{"compound": "InGaZnO₄:Ge (R3m, 11.1% substitution on the Zn site, [Ge] = 1.4×10²¹ cm⁻³)", "system": "layered Ga/Zn ordering, periodically repeated neutral impurities of Cs symmetry, r2SCAN lattice of the pure host crystal, spin-orbit coupling not included", "method": "TASK on r²SCAN geometries", "remark": "not checked against measurements", "EF − E_CBM of the pure host at equal electron concentration with a homogeneous compensating background charge [eV]": 1.814}